At the DFT-r2SCAN level, Re_Hf in ferroelectric orthorhombic HfO2 (remark: the spin is unsure) shows a number of singly occupied orbitals in the -5 charge state of 0.0.
At the CCSD(T)//ωB97X-D3(BJ) level, gaseous Ni(CO)3(OH2) (name: aquatricarbonylnickel) (remark: not checked against measurements) shows an electron affinity (vertical) of 0.27 eV, an EA (adiabatic, anion made up of loosely associated fragments) of 1.09 eV and a vertical detachment energy of the anion (weakly bound fragments) of 1.44 eV.
According to DFT-r2SCAN, an O atom (bonded to 1 In, 1 Ga and 1 Zn; 3.04 Å from the defect) at an O vacancy (charge +2; the missing O was bonded to 2 In, 1 Ga and 1 Zn; nearest metals Zn at 2.2 Å, In at 2.3 Å, In at 2.3 Å, Ga at 2.9 Å and Ga at 3.2 Å) in amorphous In-Ga-Zn oxide (In:Ga:Zn = 1:3:2) (remark: such values missed their lab check; a learned potential made the glass) has a C_Q(¹⁷O) of 3.84 MHz and a η_Q of 0.40.
According to HSE06-D3(BJ)//r²SCAN+rVV10, the reaction O-H* + Si2Cl6 → O-Si(SiCl3)Cl2* + HCl (first ligand exchange; SiCl3 = trichlorosilyl) on α-quartz SiO2(10-10) with 7.6 vicinal silanols per nm² (cell area 1.31 nm²) has a computed pre-reaction bandgap of the thin slab with surface states included of 7.55 eV, an E_HOMO − E_vac of the slab before the reaction step of -9.41 eV, a vacuum-aligned lowest empty level of the slab before the surface reaction of -1.87 eV, a computed E_LUMO − E_HOMO of the thin slab after the step (surface states counted, any volatile product removed) of 6.83 eV, a vacuum-referenced highest occupied level of the reacted slab once any volatile product has desorbed of -8.48 eV and an E_LUMO − E_vac of the slab after reaction, with any gaseous byproduct removed of -1.65 eV.
According to rev-vdW-DF2//r²SCAN+rVV10, the ligand transfer O* + CF4 → O-CF3* + F*, which hands F to a top Mg atom (originally bonded to 5 O) on clean MgO(100) surface (1.41 nm² supercell) (remark: not checked against measurements) has an activation energy from the adsorbed state of 2.16 eV, a transition-state energy vs. reactants at infinite separation of 2.00 eV, a reverse activation energy of 2.47 eV and an overall barrier (largest rise from any state to a later one) of 2.16 eV.
According to DFT-r2SCAN, V_O + H near the interface of amorphous SiO2 on beta-Ga2O3(-201) (1.0 Å deep, β-Ga2O3 side of interface 1) (remark: one site in one model; not checked against measurements) has an energy gain on capture of a free H atom (positive if bound) without change of the charge state +1 of 3.87 eV and a binding energy (positive if bound) relative to a free H atom (Fermi level at the CBM of β-Ga2O3) of 3.40 eV.
According to DFT-r2SCAN, N on O's site in amorphous In-Ga-Zn oxide (In:Ga:Zn = 2:2:1) (mean over sites) (remark: a learned potential made the glass; not checked against measurements, and a related check on crystals missed; a single hole may be bound too weakly) has an effective correlation energy U of 0.37 eV.
At the rev-vdW-DF2 level, the splitting of surface-bound H2O into surface-bound OH and one hydrogen adatom on ruthenium (0001) precovered with methylcyclopentadienyl at an areal density of 1.9 nm⁻² (supercell area of 1.59 nm²) (remark: this method missed its lab check on clean surfaces' barriers; the clean surface's cell may differ in width) shows a ΔE_a,app (covered − clean), with gas-phase reference states of -0.07 eV.
At the r²SCAN on r²SCAN+rVV10 geometries level, a Si atom (in SiH3; bonded to 3 H, and to 2 La of the surface) of reacted Si2H6 (split into SiH3 (on O) and SiH3 (on La)) on pristine (0001) facet of hexagonal-phase La2O3 (at a coverage of 0.83/nm²) (remark: other products may be lower) shows a ground-state Bader charge of Si of 1.34 e.
At the r²SCAN with half a core hole level, an O atom (neighbours Ga at 1.83 Å (which has 4 O), In at 2.12 Å (4 O), In at 2.13 Å (4 O); 2.69 Å from the defect) at an O vacancy (charge 0; the missing O was bonded to 3 In; nearest metals In at 1.4 Å, In at 2.1 Å, In at 2.2 Å, Ga at 3.1 Å and Zn at 3.3 Å) in non-crystalline In–Ga–Zn oxide with [In]:[Ga]:[Zn] = 2:3:1 (1 eV smearing, energy calibration from the experimental ZnO peak position) (remark: not checked against measurements; a learned potential made the glass) shows an O K-edge absorption cross section at the 1st of 2 peaks of 0.56 Mb and an O K-edge absorption cross section at the 2nd of 2 peaks of 1.05 Mb.
At the r²SCAN+rVV10 level, the TaCl5 + bare rutile TiO2(110) system (coverage 0.87 × 10¹⁴ cm⁻², molecular state) (remark: at best metastable, as a reacted form is lower in r2SCAN+rVV10) shows a d_min(Cl_ads-Ti_surf) of 2.87 Å and a maximum change in Ta–Cl bond length upon adsorption of 0.042 Å.
According to DD-PBE0 on HSE06 geometries, a W_Hf-F_O pair in HfZrO4 (Pc) (polar orthorhombic phase, Hf and Zr in alternate (001) planes, charge +1, spin 1, on the O site with 2 Hf and 1 Zr at a mean 2.11 Å, about C1 symmetry, nucleus: W with 6 O at 2.02 to 2.22 Å and 1 F at 2.14 Å, part of the defect and with the most spin) has a net spin within the atom's Voronoi cell of 1.514 electrons.